At the DFT (r2SCAN) level, Si substituting for Mo at the coincidence interface of tetragonal MoSi2(110) with bcc Ta(110) (one antisite atom per 1.06 nm², matched at 3:7 surface cells, rotated by 24.7°, Ta strained by 1.4% and -3.1%) (remark: not checked against measurements; an idealized interface, with no sites tried inside the Ta; the conductor would break within itself first) shows an antisite free-surface segregation energy, MoSi2 fracture surface vs bulk MoSi2 substitutional site (negative if favourable) of -4.46 eV.